amorphous In-Ga-Zn-O (In:Ga:Zn = 1:2:1), H atom (neighbours Ga at 1.69 Å (which has 4 O), In at 2.23 Å (4 O); nearest O at 2.56 and 2.69 Å) at an O vacancy holding one H (charge 0; as H on metal; the missing O was bonded to 2 In, 1 Ga and 1 Zn; nearest metals In at 1.7 Å, Zn at 1.9 Å, Ga at 2.5 Å, In at 2.7 Å and Zn at 3.9 Å)
functional: r²SCAN
remark: a learned potential made the glass; this form is never the stable one in HSE06
site-projected s spin magnetisation (PAW sphere): 0.037 electrons

amorphous InGaZnO4 generated with a cooling rate of 270 K/ps, In atom (neighbours O at 2.09, 2.09, 2.11, 2.18 and 2.24 Å; nearest metal In at 3.10 Å; 7.96 Å from the defect) at an O vacancy holding one H (charge 0; as H on metal; the missing O was bonded to 2 In, 1 Ga and 1 Zn; nearest metals Ga at 1.8 Å, Zn at 1.8 Å, In at 2.3 Å, In at 3.5 Å and In at 3.6 Å)
functional: HSE06 on r2SCAN geometries
remark: a learned potential made the glass; this form is never the stable one in HSE06
site-projected s spin magnetisation (PAW sphere): 0.001 electrons
p-electron spin moment of the atom within its PAW sphere: 0.002 electrons
d-orbital spin population in the atom's PAW sphere: 0.000 electrons

non-crystalline In-Zn oxide of metal composition In:Zn = 1:3, In atom (neighbours O at 2.12, 2.12, 2.16, 2.25, 2.36 and 2.41 Å; nearest metal In at 3.33 Å; 2.87 Å from the defect) at interstitial H (charge 0; as H on metal; nearest metals Zn at 1.7 Å, Zn at 1.8 Å, Zn at 2.8 Å, Zn at 2.9 Å and In at 2.9 Å)
functional: LAK on r2SCAN geometries
remark: a learned potential made the glass; the structure isn't a minimum in HSE06; this form is never the stable one in HSE06
site-projected s spin magnetisation (PAW sphere): -0.001 electrons
p-electron spin moment of the atom within its PAW sphere: -0.002 electrons
d-orbital spin population in the atom's PAW sphere: 0.000 electrons

amorphous In-Ga-Zn-O (In:Ga:Zn = 4:2:3), O atom (neighbours Zn at 1.98 Å (which has 4 O), In at 2.06 Å (4 O), In at 2.18 Å (6 O), In at 2.20 Å (6 O); 3.22 Å from the defect) at an O vacancy (charge +1; the missing O was bonded to 3 In and 1 Zn; nearest metals Zn at 2.0 Å, In at 2.1 Å, In at 2.5 Å, In at 3.0 Å and Zn at 3.6 Å)
functional: HSE06 on r2SCAN geometries
remark: a learned potential made the glass; it may ionize in a larger cell; this form is never the stable one in HSE06
site-projected s spin magnetisation (PAW sphere): 0.005 electrons
p-electron spin moment of the atom within its PAW sphere: 0.035 electrons

amorphous In-Ga-Zn-O (In:Ga:Zn = 1:1:2), In atom (neighbours O at 2.10, 2.12, 2.14, 2.20, 2.23 and 2.27 Å; nearest metal In at 3.07 Å; 4.95 Å from the defect) at an O vacancy (charge +1; the missing O was bonded to 1 Ga and 3 Zn; nearest metals Ga at 1.6 Å, Zn at 2.0 Å, Zn at 2.1 Å, Zn at 2.3 Å and Zn at 3.3 Å)
functional: r²SCAN
remark: a learned potential made the glass; this form is never the stable one in HSE06
site-projected s spin magnetisation (PAW sphere): 0.002 electrons
p-electron spin moment of the atom within its PAW sphere: 0.001 electrons
d-orbital spin population in the atom's PAW sphere: 0.001 electrons

amorphous Ga-Zn oxide (Ga:Zn = 5:1), Ga atom (neighbours O at 1.87 and 1.87 Å; H at 1.68 Å; nearest metal Ga at 2.93 Å; 1.6 Å from the defect) with the most spin in its sphere at an O vacancy holding one H (charge 0; as H on metal; the missing O was bonded to 3 Ga; nearest metals Ga at 1.6 Å, Ga at 1.8 Å, Ga at 2.3 Å, Ga at 3.4 Å and Ga at 3.5 Å)
functional: r²SCAN
remark: a learned potential made the glass; this form is never the stable one in HSE06
site-projected s spin magnetisation (PAW sphere): 0.199 electrons
p-electron spin moment of the atom within its PAW sphere: 0.134 electrons
d-orbital spin population in the atom's PAW sphere: 0.000 electrons

non-crystalline In-Ga oxide of metal composition In:Ga = 1:2, In atom (neighbours O at 2.06, 2.11, 2.14, 2.16 and 2.22 Å; nearest metal In at 2.95 Å; 2.22 Å from the defect) at an O vacancy (charge +1; the missing O was bonded to 2 In and 2 Ga; nearest metals Ga at 1.8 Å, In at 2.1 Å, In at 2.2 Å, Ga at 2.5 Å and Ga at 3.8 Å)
functional: HSE06 on r2SCAN geometries
remark: a learned potential made the glass; this form is never the stable one in HSE06
site-projected s spin magnetisation (PAW sphere): 0.004 electrons
p-electron spin moment of the atom within its PAW sphere: 0.005 electrons
d-orbital spin population in the atom's PAW sphere: 0.005 electrons

amorphous In-Ga-Zn-O (In:Ga:Zn = 2:1:1), O atom (neighbours Ga at 2.02 Å (which has 6 O), In at 2.14 Å (4 O), In at 2.27 Å (5 O), In at 2.32 Å (4 O); 2.91 Å from the defect) at an O vacancy (charge +1; the missing O was bonded to 4 In; nearest metals In at 1.9 Å, In at 2.3 Å, In at 2.5 Å, In at 2.7 Å and In at 3.6 Å)
functional: LAK on r2SCAN geometries
remark: a learned potential made the glass; this form is never the stable one in HSE06
site-projected s spin magnetisation (PAW sphere): 0.004 electrons
p-electron spin moment of the atom within its PAW sphere: 0.045 electrons